Simulation summary

Within harmonic transition-state theory on rev-vdW-DF2, the reaction Ru(EtCp)(dmpd)* + O* → Ru(CH3C(CH)CHC(CH2)CH3)(EtCp)* + OH* on Ru(10-15) (dmpd: 2,4-dimethylpentadienyl) (remark: this method missed its lab check on barriers) is found to have a base-10 logarithm of the per-site reverse rate constant in s⁻¹ at 300 °C and unit coverages of 2.2.
Within harmonic transition-state theory on rev-vdW-DF2, the reaction SiH(CH3)2* → Si(CH3)2* + H* on Ni(111) (remark: this method missed its lab check on barriers) is found to have a base-10 logarithm of the per-site reverse rate constant in s⁻¹ at 300 °C and unit coverages of 11.0.
the surface reaction SiH2Cl2* → SiHCl2* + H* on the Si-terminated MnP-type RhSi(011) surface (axes b < a < c) was studied in harmonic transition-state theory on RPBE//rev-vdW-DF2, where its base-10 logarithm of the per-site reverse rate constant in s⁻¹ at 300 °C and unit coverages equals 3.5 and its log10 γ at 300 °C, γ = reaction probability per gas-surface collision equals -6.4.
Within harmonic transition-state theory on optB88-vdW//rev-vdW-DF2, Cl2* → 2 Cl* on the Si-terminated (111) surface of CoSi2 (remark: the same calculation in rev-vdW-DF2 missed its lab check on barriers; no saddle, as the path falls straight to the products; a reactant or product has no intact minimum) is found to have a base-10 logarithm of the per-site reverse rate constant in s⁻¹ at 300 °C and unit coverages of -13.8.
Within harmonic transition-state theory on RPBE//rev-vdW-DF2, the reaction SiH4* → SiH3* + H* on Mo(110) precovered with 6.2 Br per nm² (1.12 nm² cell) (remark: an adsorbed state may be short-lived) is found to have a base-10 logarithm of the per-site reverse rate constant in s⁻¹ at 300 °C and unit coverages of 5.6.
Within harmonic transition-state theory on rev-vdW-DF2, splitting of Co(CH2CCH2)(CO)2* into co-products Co(CO)2* and CH2CCH2* on the (0001) face of cobalt (remark: this method missed its lab check on barriers; the program warned about an electronic state) is found to have a base-10 logarithm of the per-site reverse rate constant in s⁻¹ at 300 °C and unit coverages of 11.1.
Within harmonic transition-state theory on rev-vdW-DF2, the reaction Ti(N(CH3)2)2(NH2)Cl* → Ti(N(CH3)2)2(NH2)* + Cl* on N/Ti-terminated TiN(100) (remark: this method missed its lab check on barriers; a lower minimum than the products' lies just after the saddle) is found to have a base-10 logarithm of the per-site reverse rate constant in s⁻¹ at 300 °C and unit coverages of 12.5.
Within harmonic transition-state theory on RPBE//rev-vdW-DF2, Si2H6* → SiH3SiH2* + H* on the Si-terminated TaSi2(10-12) surface (remark: it probably has a faster way to split; the saddle is mainly another motion than the bond's breaking; further bonds break past the saddle) is found to have a base-10 logarithm of the per-site reverse rate constant in s⁻¹ at 300 °C and unit coverages of 9.1 and a log10 γ at 300 °C, γ = reaction probability per gas-surface collision of -1.3.
hydrogenation of the surface acac ligand to Hacac* by CH3CH2OH*, leaving CH3CH2O*, on Rh(111) (Hacac: acetylacetone (enol), acac: acetylacetonate) was studied in harmonic transition-state theory on rev-vdW-DF2 (remark: this method missed its lab check on barriers), where its base-10 logarithm of the per-site reverse rate constant in s⁻¹ at 300 °C and unit coverages equals 11.6.
SiH2I2* dissociation to SiH2I* + I* over the hexagonal MoSi2(10-11) surface with Si termination was studied in harmonic transition-state theory on RPBE//rev-vdW-DF2 (remark: the surface itself rearranges), where its base-10 logarithm of the per-site reverse rate constant in s⁻¹ at 300 °C and unit coverages equals -0.5 and its log10 γ at 300 °C, γ = reaction probability per gas-surface collision equals -12.2.
SiF2I2(ads) → SiFI2(ads) + F(ads) on Si-terminated tetragonal WSi2(112) was studied in harmonic transition-state theory on r2SCAN+rVV10//rev-vdW-DF2 (remark: the same calculation in rev-vdW-DF2 missed its lab check on barriers; the surface itself rearranges; a lower path, on which other bonds change too, may exist), where its base-10 logarithm of the per-site reverse rate constant in s⁻¹ at 300 °C and unit coverages equals -8.6.
the cleavage of adsorbed CHCHCHCHCHC into adsorbed CHCHCCHCHC and one H adatom on the Si-terminated (021) face of TiSi2 in the C49 structure (lattice constants ordered a < c < b) was studied in harmonic transition-state theory on rev-vdW-DF2 (remark: this method missed its lab check on barriers; the surface itself rearranges; the barrier may be far too high, as the path may not begin at the reactant's lowest pose), where its base-10 logarithm of the per-site reverse rate constant in s⁻¹ at 300 °C and unit coverages equals 2.3.
the loss of one Cl from adsorbed cyclopentadienyltitanium trichloride to AlH3* producing CpTiCl2* and AlH3Cl* on Al-terminated γ-TiAl(110) was studied in harmonic transition-state theory on optB88-vdW//rev-vdW-DF2 (remark: the same calculation in rev-vdW-DF2 missed its lab check on barriers; a bond is so stretched that an adsorbate may be little more than its pieces; the path may rise further; only an estimate, as no saddle converged; further bonds break past the saddle), where its base-10 logarithm of the per-site reverse rate constant in s⁻¹ at 300 °C and unit coverages equals -1.1.
Within harmonic transition-state theory on rev-vdW-DF2, SiHCl2* → SiCl2* + H* on the Sc/Si-terminated ScSi(010) surface (lattice constants c < a < b) (remark: this method missed its lab check on barriers; the path may rise further; only an estimate, as no saddle converged; a reactant or product has no intact minimum; further bonds break past the saddle) is found to have a base-10 logarithm of the per-site reverse rate constant in s⁻¹ at 300 °C and unit coverages of 6.9.
SiHF* → SiF* + H* on the Si-terminated NbSi2(10-12) surface was studied in harmonic transition-state theory on RPBE//rev-vdW-DF2, where its base-10 logarithm of the per-site reverse rate constant in s⁻¹ at 300 °C and unit coverages equals 8.9.
CH4(ads) → CH3(ads) + H(ads) on HfN(100) with mixed Hf/N termination was studied in harmonic transition-state theory on RPBE//rev-vdW-DF2 (remark: the program warned about an electronic state), where its base-10 logarithm of the per-site reverse rate constant in s⁻¹ at 300 °C and unit coverages equals -3.0.
the reaction Ru(CH3C(O)CC(CH3)O)(acac)2* → Ru(acac)2* + CH3C(O)CC(CH3)O* on Al-terminated RuAl(100) (acac: acetylacetonate) was studied in harmonic transition-state theory on RPBE//rev-vdW-DF2, where its base-10 logarithm of the per-site reverse rate constant in s⁻¹ at 300 °C and unit coverages equals -11.7.
the reaction Ir(CH3CH(CH2)CH3)F5* → Ir(CH3C(CH2)CH3)F5* + H* on Al/Ir-terminated IrAl(110) was studied in harmonic transition-state theory on r2SCAN+rVV10//rev-vdW-DF2 (remark: the same calculation in rev-vdW-DF2 missed its lab check on barriers), where its base-10 logarithm of the per-site reverse rate constant in s⁻¹ at 300 °C and unit coverages equals 5.3.
the reaction ScBr* → Sc* + Br* on Al/Sc-terminated Al3Sc(111) precovered with 12.1 N per nm² (1.16 nm² cell) was studied in harmonic transition-state theory on RPBE//rev-vdW-DF2 (remark: the surface itself rearranges; the layer rearranges into a higher form than its reference, and a lower one may exist; the layer rearranges into a lower form than its reference; an adsorbed state may be short-lived; the layer has a lower arrangement that the search missed; the barrier may be too high, as the path starts above the reactants' lowest state; the saddle has no imaginary mode on a rigid slab; may include a further rebuilding of the surface), where its base-10 logarithm of the per-site reverse rate constant in s⁻¹ at 300 °C and unit coverages equals 4.1.
the reaction SiI3N(C(CH3)(NCH(CH3)2))(CH(CH3)2)* → iPr-amd* + SiI3* on Co/Si-terminated CoSi(100) (iPr-amd: N,N'-diisopropylacetamidinate) was studied in harmonic transition-state theory on RPBE//rev-vdW-DF2 (remark: only an estimate, as no saddle converged), where its base-10 logarithm of the per-site reverse rate constant in s⁻¹ at 300 °C and unit coverages equals -13.5 and its log10 γ at 300 °C, γ = reaction probability per gas-surface collision equals -17.9.
Within harmonic transition-state theory on optB88-vdW//rev-vdW-DF2, the reaction H2* + Cl* → HCl* + H* on Al-terminated θ-CuAl2(001) precovered with 9.6 Cl per nm² (1.46 nm² cell) (remark: the same calculation in rev-vdW-DF2 missed its lab check on clean surfaces' barriers; the surface itself rearranges; the layer has a lower arrangement that the search missed; the barrier may be too high, as the path starts above the reactants' lowest state; may include a further rebuilding of the surface) is found to have a base-10 logarithm of the per-site reverse rate constant in s⁻¹ at 300 °C and unit coverages of 3.6.
the reaction chain-C6* → 2 CCC* on Al/Co-terminated CoAl(110) (chain-C6: a chain of bare carbon atoms) was studied in harmonic transition-state theory on r2SCAN+rVV10//rev-vdW-DF2 (remark: the same calculation in rev-vdW-DF2 missed its lab check on barriers; the energy of spin polarization is rev-vdW-DF2's; the program warned about an electronic state; the slab's lower magnetic state isn't used), where its base-10 logarithm of the per-site reverse rate constant in s⁻¹ at 300 °C and unit coverages equals -2.2.
the reaction TaBr5* + Al* → TaBr4* + AlBr* on Al-terminated Al3Ta(110) was studied in harmonic transition-state theory on optB88-vdW//rev-vdW-DF2 (remark: the same calculation in rev-vdW-DF2 missed its lab check on barriers; the surface itself rearranges; the saddle has no imaginary mode on a rigid slab; a lower path, on which other bonds change too, may exist; further bonds break past the saddle), where its base-10 logarithm of the per-site reverse rate constant in s⁻¹ at 300 °C and unit coverages equals -0.6.
Within harmonic transition-state theory on optB88-vdW//rev-vdW-DF2, the reaction Mo(NH2)Br* → Mo(NH)Br* + H* on Mo/N-terminated β-Mo2N(001) (remark: the same calculation in rev-vdW-DF2 missed its lab check on barriers) is found to have a base-10 logarithm of the per-site reverse rate constant in s⁻¹ at 300 °C and unit coverages of 1.8.